Simulation summary

LAK + Landauer transport predicts that the bcc Mo Σ3 (111)[1$\bar{1}$0] symmetric tilt GB with Sc at the boundary (taking the place of molybdenum atoms, 1.45 solute atoms per square nanometre) (remark: the same calculation in r2SCAN missed its lab check on pure metals' clean boundaries; may not be converged) has a specific resistance added to the clean boundary's of -0.001 fΩ m², a specific resistance of 0.806 fΩ m², a mean electron reflection probability of 48.4 % and a Landauer conductance per area of 0.5998 ×10¹⁵ S/m².